Computed values

Calculations on the carbon interstitial (C_i) in the vicinity of the Al2O3–4H-SiC(0001) interface (0.5 Å into the amorphous Al2O3 from interface 2, the C face, (000-1), of 4H-SiC against Al2O3, bonded to 1 C + 3 Si at charge +2, bonded to 2 Al + 1 C + 1 Si at charge -4) with r2SCAN (remark: one site in one model; includes a wider rearrangement of the stack; its depth differs with its charge; the same calculation in HSE06 missed its lab check) yield a U_eff = E(q+1) + E(q−1) − 2E(q) at q = +1 of -0.45 eV.

With PBEsol + non-self-consistent spin-orbit coupling on rescaled r2SCAN geometries, we obtain for a self-supporting film (orientation (0001), thickness 0.72 nm) of TaN in #187 (5 atomic layers, both faces Ta-terminated, with 6.7 H atoms/nm² adsorbed in an ordered layer on the top face, 300 K, current along [1-100]) (remark: not checked against measurements; functionals differ widely on its moments) a Sharvin conductance per unit width of 4.44 G₀/nm, a ballistic conductance per unit cross-sectional area of 0.479 ×10¹⁵ S/m², a ballistic conductance per unit area normalised by its bulk value of 25.3, a conductivity normalised by its bulk value at the same constant τ of 24.5 and a ballistic conductance normalised by that of the bare film for the same transport direction of 0.551.

With r2SCAN+rVV10, we obtain for the reaction Si-O + HCl → Si-Cl + H-O of one molecule with one Si-O bond in amorphous phase of HfSiO4 (at one 1.65 Å bond picked as typical, with the attacked Si bonded to 4 O, and the leaving O to 1 Si and 2 Hf at angles of 125° and 137° to the bond) (remark: barely checked against measurements; a learned potential made the glass; probably about 0.2 eV too low, to judge by coupled cluster on molecules; the search is unsure in glasses with a metal; the highest of 2 saddles; leaves out any barrier to the bond's final parting) a transition state energy E_TS (referenced to the free gas and pristine glass) of 2.68 eV and an E_TS − E(lowest state of the molecule beside the bond) of 1.70 eV.

Calculations on a vacant titanium site at a basal (0001) fault of type I2 in Ti in #194 with r2SCAN (remark: this method probably overstates the magnetism) yield a defect relaxation volume away from the fault, in the bulk-like region of -6.4 Å^3.

Calculations on the surface step Al(N(CH3)2)3(a) → Al(N(CH3)2)2(a) + N(CH3)2(a) over the Al-terminated (100) surface of NiAl with r2SCAN+rVV10//rev-vdW-DF2 (remark: this method puts whole depositions too far uphill) yield a ΔE_rxn (species adsorbed separately) of -0.41 eV.

With LAK on r2SCAN geometries, we obtain for an O atom (bonded to 1 Ga and 3 Zn; 3.21 Å from the defect) at an O vacancy holding one H (charge +1; as H on metal; the missing O was bonded to 1 Ga and 3 Zn; nearest metals Zn at 1.9 Å, Ga at 2.0 Å, Zn at 2.0 Å, Zn at 2.4 Å and Zn at 3.1 Å) in a-GaZnO (Ga:Zn = 1:5) (remark: such values missed their lab check; a learned potential made the glass; the sign means little, as η is near 1) a ¹⁷O quadrupolar coupling constant C_Q of -1.65 MHz.

Calculations on the etch step *Zr + *OH + HF(g) + H2O(g) → *Zr-F + H2O(g) + H2O(g) (HF turning OH into H2O, with H2O as the proton's relay) on hydroxylated monoclinic ZrO2(001), with 7.5 bridging OH per nm² (1.07 nm² cell) with rev-vdW-DF2//r2SCAN+rVV10 (remark: not checked against measurements; a better way to the gas may need less; the barrier may be largely the molecule's release from another site) yield an overall activation energy (maximum energy rise from any state to any later state, desorption included) of 1.55 eV.

With r2SCAN on r2SCAN+rVV10 geometries, we obtain for the reaction Ge-O + NH3 → Ge-NH2 + H-O of one molecule with one Ge-O bond in amorphous GeO2 (at one 1.76 Å bond picked for a low product, with the attacked Ge bonded to 4 O, and the leaving O to 2 Ge at an angle of 142° to the bond) (remark: barely checked against measurements; a learned potential made the glass; probably about 0.2 eV too low, to judge by coupled cluster on molecules) a transition state energy E_TS (referenced to the free gas and pristine glass) of 0.15 eV and an E_TS − E(lowest state of the molecule beside the bond) of 0.60 eV.

With PBEsol on r2SCAN geometries, we obtain for vanadium diffusion via vacancies in Ti2N in #136 (on Ti's site, paired with a vacancy of Ti, rich limits set by the pure elements or spontaneous vacancies, ignoring other compounds) (remark: the same calculation in r2SCAN missed its lab check; diffusion in real samples may be far faster) an activation energy of diffusion with equilibrium vacancies, Ti-rich of 6.86 eV and an activation energy of diffusion with equilibrium vacancies, N-rich of 4.65 eV.

Calculations on PH3 adsorbed on bare GaP(110) (coverage 0.80 per nm², intact) with RPBE-D3//r2SCAN+rVV10 (remark: the same calculation in r2SCAN+rVV10 missed its lab check) yield an adsorption energy E_ads (negative = exothermic) of -0.69 eV.

With HISS, we obtain for a Si dangling bond (backed by two Si and one Ge, a centre of the Pb family) with added O near the interface of SiO2 on Si0.75Ge0.25(001) strained to the silicon lattice (0.9 Å into the Si0.75Ge0.25 from interface 1) (remark: one site in one model; the site was built around H, so may be tight; a lower structure may be missing; the passivant also bonds to other atoms; includes a wider rearrangement of the stack; its rebonding leaves an atom further out short of a bond; not checked against measurements) an energy released on binding a free O atom, with the defect in charge state 0 both before and after of 7.55 eV, an energy released on binding a free O atom, with the defect in charge state -1 both before and after of 7.20 eV, an E_b vs. free O atom (E_F = E_v + E_g/2 in Si0.75Ge0.25, > 0 if bound) of 7.55 eV and an O binding energy relative to the gas-phase atom (positive when bound, electron chemical potential at the Si0.75Ge0.25 CBM) of 7.27 eV.

With r2SCAN+rVV10, we obtain for a C atom (in C4H10Al; bonded to 2 H, C and Al) of reacted AlEt3 (split into C4H10Al (on Hf and O) and C2H5 (on Hf)) on bare, unpassivated (001) surface of the monoclinic polymorph of HfO2 (coverage 0.95 per nm²) (remark: the surface is metastable, as it has a lower form; other products may be lower) a smallest bonded C–H distance of 1.09 Å, a largest bond length d(C–H) of 1.10 Å, a C–C bond length of 1.54 Å, a r(C-Al) of 1.96 Å and a height above the topmost non-hydrogen atom of the adsorbate-free surface of 2.9 Å.

Calculations on layered hexagonal (held flat) AlN with Zn on 16.7% of the cation sites and Ti on 16.7% of the cation sites (clamped to the wurtzite phase's (0001) plane at +2% biaxial strain, one quasi-random Al32Zn8Ti8N48 cell) with r2SCAN+rVV10 (remark: not checked against measurements) yield a ΔE relative to the wurtzite film of 198.9 meV per formula unit.

With RPBE, we obtain for a single adsorbed aluminum atom on (110)-oriented molybdenum strained 1.5% in biaxial tension (remark: the same calculation in r2SCAN+rVV10 missed its lab check on metal adatoms) an adsorption energy referenced to the isolated gas-phase atom (negative if bound) of -3.577 eV.

Calculations on the product complex of the gas-phase ligand exchange Rh(hfac)(CO)2 + SiH2I2 → RhI(CO)2 + SiH2IOC(CF3)(CHC(CF3)(O)) (singlet; hfac: hexafluoroacetylacetonate) with PBE0-D3(BJ)//ωB97X-D3(BJ) (remark: not checked against measurements) yield a H_rel (298 K, separated reactants as zero) of -47.0 kJ/mol.

Calculations on S_Si near the SiO2/Si(001) interface (4.0 Å into the Si from interface 1) with TASK (remark: one site in one model; shallow levels aren't counted) yield a charge state of lowest formation energy with E_F at the silicon valence band edge of 1 e and a stable charge q with the Fermi energy at the bottom of the Si conduction band of 0.00 e.

Calculations on the reaction Ru(acac)2(CO)2* → Ru(acac)(CO)2* + acac* on Al-terminated RuAl(100) precovered with 14.9 Al per nm² (1.61 nm² cell, acac: acetylacetonate) with harmonic transition-state theory on RPBE//rev-vdW-DF2 (remark: the layer is metastable; DFT didn't follow the whole path; may be too fast, as any rise to the separated fragments isn't counted) yield a log10 of the reactive sticking coefficient at 300 °C of -13.0.

With a collision-limit estimate on CCSD(T)//PBE0-D3(BJ), we obtain for the gas-phase reaction Ba(allyl)2 → Ba(allyl) + allyl (remark: not checked against measurements; the program warned about an electronic state) a log10(k∞,max/s⁻¹) at 400 °C of 0.9.

Calculations on a C atom (in C5H8N2; bonded to 2 N, and to O of the surface) of reacted 1,3-dimethylimidazol-2-ylidene (turned into C5H8N2O (with O from the slab, with no bond to the surface)) on bare Cu2O(111) (coverage 0.81 per nm²) with HSE06 ΔSCF on r2SCAN+rVV10 geometries (remark: not checked against measurements; another termination may be more stable; the surface is metastable, as it has a lower form; includes a rearrangement of the slab; other products may be lower; less sure, as electrons probably drifted into a level that the hole pulls down) yield a C 1s XPS shift relative to C bonded to 2 N in IMe vapor of 3.71 eV.

Calculations on the reaction MoH2Cp2(g) + 7/2 N2H4(g) → MoN(s) + 2 C2H2(g) + 6 HCN(g) + 8 H2(g) with RPBE//rev-vdW-DF2 (remark: this method missed its lab check, putting depositions too far uphill) yield a ΔE_rxn (electronic) of 8.47 eV, a Gibbs free energy of reaction at 200 °C and 1 bar partial pressure of each gas of -1.54 eV, a Gibbs free energy of reaction at 300 °C and 1 bar partial pressure of each gas of -3.18 eV and a Gibbs free energy of reaction at 400 °C and 1 bar partial pressure of each gas of -4.84 eV.

Calculations on N2H4* → 2 NH2* on Cp-precovered Rh(111) (1.3 Cp/nm²) (1.57 nm² cell) with r2SCAN+rVV10//rev-vdW-DF2 (remark: the same calculation in rev-vdW-DF2 missed its lab check on clean surfaces' barriers; the slab's lower magnetic state isn't used; the clean surface's cell may differ in width) yield a change in transition-state energy from the clean surface, with both energies relative to the gas of 0.22 eV.

With r2SCAN+rVV10, we obtain for a neutral Te atom on Ge's site in clean germanium (001) surface with a 2×1 reconstruction (1.28 nm² cell) (remark: this method missed its lab check; may include the trapping of the dopant's carrier) an energy change on moving the atom from the ninth to the second layer of -1.69 eV, an E_seg(9→3), site below a dimer row, negative = favourable of -1.09 eV, an E_seg, 9th → 4th layer, between dimer rows (negative if favorable) of -0.61 eV and an E_seg(9→6), negative = favourable of -0.27 eV.

Calculations on an In atom (neighbours O at 2.12, 2.14, 2.18 and 2.20 Å; H at 1.84 Å; nearest metal Zn at 3.24 Å; 1.84 Å from the defect) at an O vacancy holding two H (charge 0; as two H on metals; the missing O was bonded to 3 In and 1 Zn; nearest metals Zn at 2.3 Å, In at 2.3 Å, In at 2.4 Å, In at 2.5 Å and In at 3.0 Å) in a-In–Ga–Zn–O with cation ratio In:Ga:Zn = 1:3:6 with r2SCAN (remark: not checked against measurements; a learned potential made the glass; with the core hole its sign may differ) yield an initial-state contribution to the In 1s binding energy shift from the average over In atoms in the defect-free film of 0.57 eV and an initial-state In 1s core-level binding energy shift relative to the same atom in the defect-free structure of 0.29 eV.

With r2SCAN, we obtain for a Zn atom (bonded to 5 O; 3.35 Å from the defect) at interstitial H (charge -1; as H on metal; nearest metals Ga at 1.5 Å, Ga at 2.7 Å, Ga at 2.8 Å, Ga at 3.2 Å and Zn at 3.4 Å) in amorphous Ga-Zn oxide (Ga:Zn = 5:1) (remark: not checked against measurements; a learned potential made the glass; usually not the lowest form at this charge; without the cell's charged background, about 0.2 eV higher per unit of positive charge; with the core hole its sign may differ) an initial-state contribution to the Zn 1s binding energy shift from the average over Zn atoms in the defect-free film of 0.25 eV and an initial-state Zn 1s core-level binding energy shift relative to the same atom in the defect-free structure of 0.07 eV.